compound & space group & system & theory & remark & result \\
\hline
rhombohedral Li2GeTeO6 & R3 & -0.5% biaxial strain in the (11-20) plane & PBE+D3(BJ) & doubtful & hole effective mass mh* harmonically averaged over directions 2.022 m_0 \\
CuAu-type GaInP2 & - & +0.75% uniaxial strain along [110] & GGA-PBEsol & - & wavenumber of the lowest-lying optical phonon at the Brillouin zone centre (negative if imaginary) 79.18 1/cm \\
MoSeTe & - & 2D form, +1.5% uniaxial strain in its plane, at right angles to a shortest lattice vector & GGA-PBE & without LO-TO splitting & highest Γ-point phonon frequency 313 1/cm \\
orthorhombic PtNi3 & Imm2 & - & GGA-PBEsol & - & density of states N(E) averaged over approximately EF ± 0.2 eV 1.819 states/eV per atom; mean Fermi speed 1.868 10⁵ m/s; spin polarisation of the electronic states near the Fermi level -76.75 %; highest spin magnetic moment among all atomic sites 0.706 μ_B; free-carrier plasma energy averaged over all directions 5.294 eV; ρ × λ (directional average) 6.017 10⁻¹⁶ Ω m² \\
rhombohedral AlGaIn2O6 & R3 & - & GGA-PBEsol & - & ΔEf -2.1 eV per atom \\
P2Te & P4/nmm & - & rev-vdW-DF2 & - & ΔEf 0.2 eV per atom \\
orthorhombic AlYGe & Cmcm & - & GGA-PBEsol & - & density of states N(E) averaged over approximately EF ± 0.2 eV 0.263 states/eV per atom \\
orthorhombic Sn2PbBaO6 & Amm2 & +1% biaxial strain in the (001) plane, other dimensions held & HSE & - & theoretical band gap Eg 2.4 eV \\